Computed values

Within QSGW, Be4CsAs3 [#123] is found to have a calculated band gap of 1.4 eV.